Task: estimate the r2SCAN+SOC result for tetragonal MnRh2Ir [P4/mmm].
Answer: orbital moments (spins along a, Mn) 0.035 μB

Task: estimate the r2SCAN with HSE06 band edges result for the point defect Hf_Y in monoclinic Y2(CN2)3 (yttrium cyanamide) [C2/m] (atomic chemical potentials pinned by the products of host decomposition) (remark: further charges may be stable).
Answer: formation energy with Fermi level at valence band top (charge +1) -0.26 eV

Task: estimate the r2SCAN+U result for MnVP2O7 [C2] (at 300 K).
Answer: heat capacity weighted anharmonic linewidth percent of frequency 4.0

Q: What does DFT-r2SCAN give for AuGaS2 [Cc]?
A: The rms displacement along one axis at 298 K (Au) is 0.123 Å, the rms displacement along one axis at 298 K (Ga) is 0.106 Å and the rms displacement along one axis at 298 K (S) is 0.109 Å.

Task: estimate the r2SCAN with HSE06 band edges result for the point defect W_Ta in rhombohedral NaBa3TaO6 [R-3c].
Answer: emission width at 300 K (hole capture at charge 0) 0.66 eV

Q: What does DFT-r2SCAN give for cubic TiPtSi [F-43m]?
A: The hole polaron mass is 1.2 m_e.

Q: What does DFT-r2SCAN give for orthorhombic HfPtAu2 [Pmmn]?
A: The field gradient Vzz (Pt) is -16.2 ×10²¹ V/m² and the field gradient's asymmetry (Pt) is 0.71.

Q: What does DFT-r2SCAN give for the Mössbauer signal from 193Ir nuclei in tetragonal Lu5Ir4Ge10 [P4/mbm]?
A: The quadrupole splitting (Ir) is -1.58 mm/s, the field gradient Vzz (Ir) is -9.53 ×10²¹ V/m² and the field gradient's asymmetry (Ir) is 0.67.

Q: What does DFT-r2SCAN give for orthorhombic SrAg2SiS4 [I222]?
A: The rms displacement along one axis at 298 K (Ag) is 0.162 Å, the rms displacement along one axis at 298 K (Sr) is 0.128 Å, the rms displacement along one axis at 298 K (Si) is 0.096 Å and the rms displacement along one axis at 298 K (S) is 0.112 Å.

Q: What does r2SCAN+rVV10 give for monoclinic Ba4PdI4 [C2/m]?
A: The states at Fermi level is 0.12 per eV per atom and the unenhanced Sommerfeld coefficient is 2.52 mJ/(mol K²).

Q: What does DFT-HSE06 give for the point defect V_In in rhombohedral ScInO3 [R-3] (remark: further charges may be stable)?
A: The transition level above valence band (+2/+1) is 1.23 eV.

Q: What does r2SCAN+rVV10 give for triclinic C14H13AuClN3 [P-1]?
A: The field gradient Vzz (Au) is -65.0 ×10²¹ V/m², the field gradient's asymmetry (Au) is 0.08, the quadrupole coupling size (Au) is 860 MHz and the highest NQR line (Au) is 430 MHz.

Task: estimate the DFT-r2SCAN result for WFeIr2 [Pmmm].
Answer: field gradient Vzz (Ir) 6.78 ×10²¹ V/m² and field gradient's asymmetry (Ir) 0.29

Q: What does r2SCAN+rVV10 give for Ga(010) on LiAlO2(100) (γ-LiAlO2 structure) (remark: this method failed a lab check: a work of adhesion's change between two substrates)?
A: The work of separation is 0.70 J/m² and the work of adhesion (at most twice the metal's surface energy) is 0.70 J/m².

Q: What does DFT-r2SCAN give for monoclinic MgRh4Ir [C2/m]?
A: The field gradient Vzz (Ir) is -3.86 ×10²¹ V/m² and the field gradient's asymmetry (Ir) is 0.54.

Task: estimate the DFT-r2SCAN result for tetragonal La2IrZn3Ga4 [P-4m2].
Answer: field gradient Vzz (Ir) -18.3 ×10²¹ V/m² and field gradient's asymmetry (Ir) 0.00